Simulation summary

At the r2SCAN+rVV10 level, TiZrRb2S5 (Cmc2_1, #36) shows a me* (DOS) of 8.9 mₑ, a conduction band effective density of states Nc at room temperature of 6.7e+20 per cm³, a spacing of the two lowest CBs of 0.00 eV, an effective mass (holes) of 7.9 mₑ, a m*_DOS,h of 8.6 mₑ and an effective density of states in the valence band at room temperature of 6.3e+20 per cm³.

According to r2SCAN+rVV10, C16H16N2O (P-1, #2) has a me* (DOS) of 8.7 mₑ, a conduction band effective density of states Nc at room temperature of 6.4e+20 per cm³, a spacing of the two lowest CBs of 0.16 eV, an effective mass (holes) of 8.6 mₑ, a m*_DOS,h of 5.9 mₑ and an effective density of states in the valence band at room temperature of 3.6e+20 per cm³.

According to r2SCAN+U, MnNa3F7 (Cm, #8) has a me* (DOS) of 4.9 mₑ, a conduction band effective density of states Nc at room temperature of 2.7e+20 per cm³, an E(next same-spin CB) − E(lowest CB) of 0.17 eV, an E_CBM(opposite spin) − E_CBM of 0.86 eV, an effective mass (holes) of 34 mₑ and a m*_DOS,h of 28 mₑ.

According to r2SCAN+rVV10, C6H9N7O3 (P-1, #2) has a me* (DOS) of 9.7 mₑ, a conduction band effective density of states Nc at room temperature of 7.6e+20 per cm³, a spacing of the two lowest CBs of 0.08 eV, an effective mass (holes) of 4.0 mₑ, a m*_DOS,h of 4.5 mₑ and an effective density of states in the valence band at room temperature of 2.4e+20 per cm³.

According to DFT-r2SCAN, Ba2AgUO6 (C2/m) has a me* (DOS) of 12 mₑ, a conduction band effective density of states Nc at room temperature of 1e+21 per cm³, an E(next same-spin CB) − E(lowest CB) of 0.86 eV, an effective mass (holes) of 1.8 mₑ, a m*_DOS,h of 4.9 mₑ and an effective density of states in the valence band at room temperature of 2.8e+20 per cm³.

According to DFT-r2SCAN, ScCuNaCl5 (C2/c, #15) has a me* (DOS) of 1.8 mₑ, a conduction band effective density of states Nc at room temperature of 6e+19 per cm³, a spacing of the two lowest CBs of 0.15 eV, an effective mass (holes) of 7.0 mₑ, a m*_DOS,h of 6.3 mₑ and an effective density of states in the valence band at room temperature of 4e+20 per cm³.

According to r2SCAN+rVV10, Gd2Cs2Se3S (P3m1, #156) has a me* (DOS) of 0.98 mₑ, a conduction band effective density of states Nc at room temperature of 2.4e+19 per cm³, an E(next same-spin CB) − E(lowest CB) of 0.00 eV, an effective mass (holes) of 1.0 mₑ, a m*_DOS,h of 2.1 mₑ and an effective density of states in the valence band at room temperature of 7.7e+19 per cm³.

At the DFT-r2SCAN level, pyrochlore Rh2Pb2O7 shows a me* (DOS) of 1.6 mₑ, a conduction band effective density of states Nc at room temperature of 5.2e+19 per cm³, a spacing of the two lowest CBs of 0.97 eV, an effective mass (holes) of 1.7 mₑ, a m*_DOS,h of 5.3 mₑ and an effective density of states in the valence band at room temperature of 3.1e+20 per cm³.

According to DFT-r2SCAN, ZnTl3Rb3F8 (R-3m, #166) has a me* (DOS) of 4.4 mₑ, a conduction band effective density of states Nc at room temperature of 2.3e+20 per cm³, a spacing of the two lowest CBs of 0.69 eV, an effective mass (holes) of 18 mₑ, a m*_DOS,h of 15 mₑ and an effective density of states in the valence band at room temperature of 1.4e+21 per cm³.

According to DFT-r2SCAN, CsRbGa3 (I4/mmm) has a me* (DOS) of 0.37 mₑ, a conduction band effective density of states Nc at room temperature of 5.6e+18 per cm³, a spacing of the two lowest CBs of 0.40 eV, an effective mass (holes) of 0.60 mₑ, a m*_DOS,h of 1.3 mₑ and an effective density of states in the valence band at room temperature of 3.7e+19 per cm³.

At the DFT-r2SCAN level, Zn2AsPO7 (Cm) shows a me* (DOS) of 0.40 mₑ, a conduction band effective density of states Nc at room temperature of 6.3e+18 per cm³, a spacing of the two lowest CBs of 3.82 eV, an effective mass (holes) of 1.6 mₑ, a m*_DOS,h of 2.0 mₑ and an effective density of states in the valence band at room temperature of 6.9e+19 per cm³.

At the DFT-r2SCAN level, Mo3Ag2Te3O16 (C2, #5) shows a me* (DOS) of 2.5 mₑ, a conduction band effective density of states Nc at room temperature of 1e+20 per cm³, a spacing of the two lowest CBs of 0.08 eV, an effective mass (holes) of 9.8 mₑ, a m*_DOS,h of 6.5 mₑ and an effective density of states in the valence band at room temperature of 4.1e+20 per cm³.

At the r2SCAN+U level, MnCsF4 (P4/n, #85) shows a me* (DOS) of 6.5 mₑ, a conduction band effective density of states Nc at room temperature of 4.1e+20 per cm³, an E(next same-spin CB) − E(lowest CB) of 0.00 eV, an E_CBM(opposite spin) − E_CBM of 1.78 eV, an effective mass (holes) of 4.1 mₑ and a m*_DOS,h of 4.2 mₑ.

At the r2SCAN+rVV10 level, CuH2C10O4F12 (P-1, #2) shows a me* (DOS) of 20 mₑ, a conduction band effective density of states Nc at room temperature of 2.2e+21 per cm³, an E(next same-spin CB) − E(lowest CB) of 0.82 eV, an E_CBM(opposite spin) − E_CBM of 0.78 eV, a m*_DOS,h of 19 mₑ and an effective density of states in the valence band at room temperature of 2.1e+21 per cm³.

According to DFT-r2SCAN, Ba4Sb6O19 (I23) has a me* (DOS) of 0.40 mₑ, a conduction band effective density of states Nc at room temperature of 6.3e+18 per cm³, a spacing of the two lowest CBs of 2.26 eV, a m*_DOS,h of 40 mₑ, an effective density of states in the valence band at room temperature of 6.3e+21 per cm³ and a valence-band separation Ev1 − Ev2 of 0.00 eV.

According to r2SCAN+rVV10, K2PmDyS4 (P2/m) has a me* (DOS) of 1.0 mₑ, a conduction band effective density of states Nc at room temperature of 2.6e+19 per cm³, a spacing of the two lowest CBs of 0.03 eV, an effective mass (holes) of 0.87 mₑ, a m*_DOS,h of 1.6 mₑ and an effective density of states in the valence band at room temperature of 5.3e+19 per cm³.

According to r2SCAN+rVV10, InBiBa2S5 (Cmc2_1, #36) has a me* (DOS) of 0.36 mₑ, a conduction band effective density of states Nc at room temperature of 5.4e+18 per cm³, a spacing of the two lowest CBs of 0.34 eV, an effective mass (holes) of 1.0 mₑ, a m*_DOS,h of 1.6 mₑ and an effective density of states in the valence band at room temperature of 5.2e+19 per cm³.

According to r2SCAN+U, VMnMgF6 (P4_2nm, #102) has a me* (DOS) of 0.35 mₑ, a conduction band effective density of states Nc at room temperature of 5.2e+18 per cm³, an E(next same-spin CB) − E(lowest CB) of 1.53 eV, an E_CBM(opposite spin) − E_CBM of 0.22 eV, a m*_DOS,h of 13 mₑ and an effective density of states in the valence band at room temperature of 1.2e+21 per cm³.

At the r2SCAN+rVV10 level, NpRh2K2Se6 (C2/m, #12) shows a me* (DOS) of 3.8 mₑ, a conduction band effective density of states Nc at room temperature of 1.8e+20 per cm³, an E(next same-spin CB) − E(lowest CB) of 0.01 eV, an effective mass (holes) of 3.3 mₑ, a m*_DOS,h of 7.2 mₑ and an effective density of states in the valence band at room temperature of 4.9e+20 per cm³.

At the r2SCAN+U level, FeY3O6 (Cmc2_1, #36) shows a me* (DOS) of 12 mₑ, a conduction band effective density of states Nc at room temperature of 1.1e+21 per cm³, an E(next same-spin CB) − E(lowest CB) of 0.00 eV, an E_CBM(opposite spin) − E_CBM of 1.50 eV, an effective mass (holes) of 7.4 mₑ and a m*_DOS,h of 5.2 mₑ.

According to DFT-r2SCAN, LiNbAs2O6 (C2) has a me* (DOS) of 9.2 mₑ, a conduction band effective density of states Nc at room temperature of 7e+20 per cm³, a spacing of the two lowest CBs of 0.00 eV, an effective mass (holes) of 4.4 mₑ, a m*_DOS,h of 7.4 mₑ and an effective density of states in the valence band at room temperature of 5.1e+20 per cm³.

According to r2SCAN+U, W2O13P3 (P2_1/c, #14) has a me* (DOS) of 11 mₑ, a conduction band effective density of states Nc at room temperature of 9.5e+20 per cm³, an E(next same-spin CB) − E(lowest CB) of 0.00 eV, an effective mass (holes) of 5.8 mₑ, a m*_DOS,h of 7.9 mₑ and an effective density of states in the valence band at room temperature of 5.6e+20 per cm³.

At the r2SCAN+U level, CuFeAlO4 (C2221) shows a me* (DOS) of 15 mₑ, a conduction band effective density of states Nc at room temperature of 1.5e+21 per cm³, an E(next same-spin CB) − E(lowest CB) of 0.01 eV, an effective mass (holes) of 6.2 mₑ, a m*_DOS,h of 5.9 mₑ and an effective density of states in the valence band at room temperature of 3.6e+20 per cm³.

According to r2SCAN+rVV10, RbY5Se8 (C2/m) has a me* (DOS) of 0.89 mₑ, a conduction band effective density of states Nc at room temperature of 2.1e+19 per cm³, a spacing of the two lowest CBs of 0.32 eV, an effective mass (holes) of 1.2 mₑ, a m*_DOS,h of 2.0 mₑ and an effective density of states in the valence band at room temperature of 7.2e+19 per cm³.